First-principles data

With PBEsol, we obtain for Sn2Si3Ge5 (R3m) (+4.5% shear strain between [010] and [001]) a mean nearest-neighbour distance of 2.443 Å, a minimum distance from Ge to its nearest neighbors of 2.394 Å and a maximum first-shell bond length around germanium of 2.642 Å. With PBEsol, we obtain for SnCuAg₂ (P2₁/m) (+3% biaxial strain in the (001) plane, other dimensions held) a mean nearest-neighbour distance of 2.791 Å, a minimum distance from Ag to its nearest neighbors of 2.754 Å and a maximum first-shell bond length around silver of 3.172 Å. Calculations on PbSnSSe (P3m1) (on the lattice of ZnPbSSe) with rev-vdW-DF2 yield a mean nearest-neighbour distance of 2.623 Å and an average distance from the Sn site to its 4 nearest neighbors of 2.667 Å. Calculations on TaNbCSi (P4/mmm) (on the lattice of HfTaCSi) with PBE yield a mean nearest-neighbour distance of 2.458 Å and an average distance from the Nb site to its 6 nearest neighbors of 2.466 Å. Calculations on Cu₂CaGe₂ (I4/mmm) (on the lattice of CaCu2Si2) with PBEsol yield a mean nearest-neighbour distance of 2.509 Å and an average distance from the Ge site to its 5 nearest neighbors of 2.372 Å. With PBEsol, we obtain for NbZrPb₂O₆ (P4/mmm) (+2.4% uniaxial strain along [100], other dimensions held) a mean nearest-neighbour distance of 2.201 Å, a minimum distance from Pb to its nearest neighbors of 2.893 Å and a maximum first-shell bond length around lead of 2.962 Å. Calculations on SnAuCdLi (F4̄3m) (on the lattice of LiInAuSn) with r2SCAN yield a mean nearest-neighbour distance of 2.983 Å and an average distance from the Cd site to its 8 nearest neighbors of 2.983 Å. Calculations on Al₃TaLaCa₃O₁₂ (Amm2) (on the lattice of Sr3LaTaAl3O12) with PBEsol yield a mean nearest-neighbour distance of 2.026 Å and an average distance from the Ca site to its 12 nearest neighbors of 2.739 Å. With PBE, we obtain for Ni₂Co₄Rh (R3m) (+3% biaxial strain in the (0001) plane, other dimensions held) a mean nearest-neighbour distance of 2.522 Å, a minimum distance from Rh to its nearest neighbors of 2.625 Å and a maximum first-shell bond length around rhodium of 2.657 Å. Calculations on stannite copper manganese tin selenide (+1.8% shear strain between [001] and [100]) with PBEsol yield a mean nearest-neighbour distance of 2.424 Å, a minimum distance from Sn to its nearest neighbors of 2.603 Å and a maximum first-shell bond length around tin of 2.611 Å. Calculations on GaTlSSe (P6̄m2) (+3% uniaxial strain along [11-20], other dimensions held) with rVV10 yield a mean nearest-neighbour distance of 2.595 Å, a minimum distance from Ga to its nearest neighbors of 2.457 Å and a maximum first-shell bond length around gallium of 2.506 Å. With PBE, we obtain for disilicon dinitride oxide (Si₂N₂O) (Cmc2₁) (+3% biaxial strain in the (010) plane, other dimensions held) a mean nearest-neighbour distance of 1.702 Å, a minimum distance from O to its nearest neighbors of 1.662 Å and a maximum first-shell bond length around oxygen of 1.662 Å. With PBEsol, we obtain for Co₃Rh₂Ir (Cm) (+2.25% shear strain between [010] and [001]) a mean nearest-neighbour distance of 2.514 Å, a minimum distance from Ir to its nearest neighbors of 2.512 Å and a maximum first-shell bond length around iridium of 2.665 Å. Calculations on copper(I) gallium oxide (CuGaO₂) (P6̄m2) with PBEsol (remark: doubtful) yield a mean nearest-neighbour distance of 2.034 Å and a c-axis length of 4.215 Å. Calculations on MnFe2Ni2 (I4mm) (+2% uniaxial strain along [001], other dimensions held) with PBE yield a mean nearest-neighbour distance of 2.446 Å, a minimum distance from Fe to its nearest neighbors of 2.398 Å and a maximum first-shell bond length around iron of 2.552 Å. Calculations on HfTi3Si4 (Pm) (+2.4% uniaxial strain along [001], other dimensions held) with PBEsol yield a mean nearest-neighbour distance of 2.504 Å, a minimum distance from Si to its nearest neighbors of 2.404 Å and a maximum first-shell bond length around silicon of 2.866 Å.